- trigonal Ga6P5As (P3m1, #156), germanium atom occupying a phosphorus lattice site (site 5 of 5), dopant: Ge, 5%: DFT-HSE06 calculated widest DOS gap near the Fermi level EF 1.552 eV, calculated HOMO-LUMO gap 0.000 eV